* alpha-magnesium pyrovanadate: r2SCAN with HSE06 band edges (remark: only lower bounds) p-type Fermi-level pinning energy relative to the valence band maximum 1.50 eV, depth of the n-type pinning level below E_C 0.42 eV
* LaNiSn in Pnma, neutral missing Ni atom (VNi), Ni-rich: r²SCAN energy of formation 0.8 eV
* Mg2CdZnS4 in I-42m, Li-for-Zn substitution (LiZn): r2SCAN with HSE06 band edges PL FWHM (300 K, electron capture, initial charge 0) 0.49 eV
* RbNaS in P4/nmm, H interstitial (H_{i}), under the most favorable growth conditions for the defect: r2SCAN+rVV10 with HSE06 band edges formation energy (E_F = E_g/2) 1.53 eV
* ZnPt3O6 in Cmmm, (110) surface plane, terminated by half a plane of ZnPt over 2 O, from the bulk band edges: r²SCAN electron affinity 4.5 eV
* olivine-type Mg2GeS4, Fe-for-Mg substitution (FeMg), Wyck. 4a, frac. coords. 0 0 0: r2SCAN with HSE06 band edges (+2/+1) CTL above the VBM 0.03 eV, (+2/+1) CTL below the CBM 3.46 eV, (+1/0) CTL above the VBM 1.19 eV, (+1/0) CTL below the CBM 2.31 eV, (0/-1) CTL above the VBM 3.06 eV, (0/-1) CTL below the CBM 0.44 eV
* Sr2PtIrO6 in C2/m, (100) surface plane, terminated by Sr over O: r²SCAN (remark: The ionisation energy lies outside the usual range, so it may be wrong) site-projected magnetic moment of the outermost O atoms 0.28 μB, site-projected magnetic moment of the outermost Ir atoms 0.92 μB
* Y2Rh2In in Immm, (001) surface plane, terminated by Y over Rh2In: r²SCAN vertical relaxation of surface yttrium (negative towards the centre of the slab) -0.26 Å
* tungstenite (tungsten(IV) sulfide) in P6_3/mmc, F-for-S substitution (FS): DD-RSH-CAM (+1/0) CTL above the VBM 0.59 eV, (+1/0) CTL below the CBM 1.11 eV, (0/-1) CTL above the VBM 1.58 eV, (0/-1) CTL below the CBM 0.13 eV
* La3TiSb5 in P63/mcm, neutral Sb vacancy, site 4d at 1/3 2/3 0, Sb-rich: r2SCAN+rVV10 unrelaxed formation energy E_f 2.06 eV, variation of the total magnetic moment 0.0 μB
* Sr2ScGaS5 in Cmc2_1, Si-for-Ga substitution (SiGa): HSE06 (+1/0) CTL above the VBM 2.46 eV, (+1/0) CTL below the CBM 0.47 eV
* Ge(SO3)2 in P2_1/c, interstitial O (O_{i}): DD-RSH-CAM (remark: further charges may be stable) (0/-2) CTL above the VBM 7.09 eV, (0/-2) CTL below the CBM 0.19 eV
* CaIrO3 (calcium iridate) in P6_322, (11-20) surface plane, terminated by O over 2 O: r²SCAN vertical relaxation of surface oxygen (negative towards the centre of the slab) -0.15 Å
* orthorhombic gallium iron oxide, (100) surface plane, terminated by 3 O over Fe2Ga2O3, from the bulk band edges: HSE06 electron affinity 4.3 eV
* ZnO, Li migration by the interstitial mechanism, wurtzite, charge +1: RPA+ on HSE06's orbitals (remark: this method missed its lab check) migration energy barrier in the [0 0 1] direction 0.68 eV
* chalcopyrite copper thiogallate, missing Cu atom (VCu): r2SCAN with HSE06 band edges (0/-1) CTL above the VBM 0.09 eV, (0/-1) CTL below the CBM 2.05 eV